Simulation summary

We ran r2SCAN on the neutral Te self-interstitial in orthorhombic Pb1 Sr3 Te4 (Pmmm) (32 atoms/cell) and found that its calculated widest gap near the Fermi level is 1.640 eV and its calculated gap between filled and empty levels is 1.640 eV.